{"formula": "Ni2Al3", "sg": "P-3m1", "case": "antisite disorder, long-range order parameter 0.50, where 1 is ordered and 0 random", "xc": "DFT-PBEsol", "remark": "the lattice partly rebuilt itself on relaxing; not fully relaxed", "typical Ni–Ni NN distance [Å]": 2.51, "typical separation of Ni from its nearest Al neighbour [Å]": 2.36, "typical Al–Al NN distance [Å]": 2.62}